Calculated properties

the aqueous cleavage of the Si-O bond of Si(OH)2-O in the ring Si(OH)2O(SiH2O) (a cluster model of strained SiO2) by HF with H3O⁺, 3 further explicit waters, etchant at 1 mol/L, its parts already together, associative path | LC-ωPBE-D3(BJ)/SMD//B3LYP-D4 (remark: this method missed its lab check; in ωB97M-V/SMD it lies below a neighboring minimum, so is no barrier from that side) | G_rel of transition state 2 (H transfer and Si–O bond rupture, 25 °C, zero at the isolated reactants): -17.3 kJ/mol